First-principles data

Compound, Symmetry, Functional, Remark, Result
BaMg₂InGa, No. 107, DFT (r2SCAN), -, bare plasma frequency ω_pl 4.57 eV; rms Fermi velocity ⟨v_F²⟩^(1/2) 7.31 ×10⁵ m/s; λ × ρ_0 17.7 ×10⁻¹⁶ Ω m²; minimum plasma frequency 4.20 eV; largest principal plasma frequency 5.23 eV; product of resistivity and electron mean free path along the most favourable axis 14.9 ×10⁻¹⁶ Ω m²
Hf₂Pd₂GaSb, No. 122, r2SCAN shifted to the HSE06 gap, -, "theoretical optical absorption onset relative to E_g 0.47 eV; E_onset (direct absorption, α = 10/μm) 1.61 eV; direct contribution to the absorption coefficient at 589 nm 36 per μm; ideal PCE at 0.5 μm absorber thickness (direct transitions only) 14.0 %"
FrZnVF₆, No. 74, r2SCAN+U shifted to the HSE06 gap, -, "E_onset (direct absorption, α = 1/μm) 6.10 eV; theoretical optical absorption onset relative to E_g 2.40 eV; E_onset (direct absorption, α = 10/μm) 7.44 eV; direct contribution to the absorption coefficient at 589 nm 0.00 per μm; ideal PCE at 0.5 μm absorber thickness (direct transitions only) 0.0 %"
Ag₄SeF₃, No. 139, DFT (r2SCAN), -, bare plasma frequency ω_pl 2.62 eV; rms Fermi velocity ⟨v_F²⟩^(1/2) 2.89 ×10⁵ m/s; λ × ρ_0 22.2 ×10⁻¹⁶ Ω m²; minimum plasma frequency 1.79 eV; largest principal plasma frequency 2.95 eV; product of resistivity and electron mean free path along the most favourable axis 17.8 ×10⁻¹⁶ Ω m²
Y₂RhAu₃Ga₄, No. 115, DFT (r2SCAN), -, formation energy from the elements -0.71 eV per atom
Fe14AlSi, P4/mmm, DFT (r2SCAN), "metallic, and in good metals electrons carry most of the heat", Pugh ratio (K/G) 2.49; longitudinal elastic wave velocity (v_l) 5.94 km/s; shear sound velocity 3.04 km/s; mean sound speed 3.41 km/s; Debye temperature θ_D 446 K; amorphous limit of the lattice thermal conductivity 1.3 W/(m·K)
ZrNbNiP, No. 11, DFT (r2SCAN), -, Zr-4d N(E_F) per eV per Zr atom 1.00; Nb-4d N(E_F) per eV per Nb atom 0.73; Ni-3d N(E_F) per eV per Ni atom 0.70; P-3p N(E_F) per eV per P atom 0.084
Ti₃CTe, No. 63, DFT (r2SCAN), -, bare plasma frequency ω_pl 2.18 eV; rms Fermi velocity ⟨v_F²⟩^(1/2) 2.22 ×10⁵ m/s; λ × ρ_0 24.5 ×10⁻¹⁶ Ω m²; minimum plasma frequency 1.59 eV; largest principal plasma frequency 2.48 eV; product of resistivity and electron mean free path along the most favourable axis 19.8 ×10⁻¹⁶ Ω m²
MgZr₄Co₅, No. 123, DFT (r2SCAN), -, per-atom electron population of the occupied Zr(4d) states 3.2; centroid of the occupied Zr 4d PDOS (E_F = 0) -2.44 eV; per-atom electron population of the occupied Co(3d) states 7.8; centroid of the occupied Co 3d PDOS (E_F = 0) -2.31 eV
C10H14LiN5O3, P-1, r2SCAN+rVV10, -, electron effective mass along an axis tilted 4 degrees from [101] 20 m0
CsNa2TlI4, P2/m, r2SCAN+rVV10 shifted to the HSE06 gap, -, refractive index at 589 nm in a direction 4° from the a axis 2.00; index of refraction for b-polarized light (589 nm) 2.01; RI at 589 nm (close to the ab-plane normal) 2.08
YPtGa₄, No. 63, DFT (r2SCAN), "metallic, and in good metals electrons carry most of the heat", Pugh ratio (K/G) 2.26; longitudinal elastic wave velocity (v_l) 4.33 km/s; shear sound velocity 2.29 km/s; mean sound speed 2.56 km/s; Debye temperature θ_D 290 K; amorphous limit of the lattice thermal conductivity 0.72 W/(m·K)
Ti₃MoC₃, No. 63, DFT (r2SCAN), -, imaginary part of the interband dielectric function at 3 eV 16; imaginary part of the interband dielectric function at 5 eV 10
Pd₃Au₂Sn, No. 65, DFT (r2SCAN), -, per-atom electron population of the occupied Sn(5p) states 2.6; centroid of the occupied Sn 5p PDOS (E_F = 0) -4.37 eV
CsAg₂TcCl₈, No. 2, r2SCAN+rVV10, -, magnetic moment per atom 0.00 Bohr magnetons per atom
Ca₂Cu₅Zn₁₂, No. 166, DFT (r2SCAN), -, V_zz at the Ca nucleus 0.11 ×10²¹ V/m²; asymmetry parameter η of the Ca EFG tensor 0.00; Ca NQCC (absolute value) 0.113 MHz; frequency of the uppermost Ca NQR line 0.024 MHz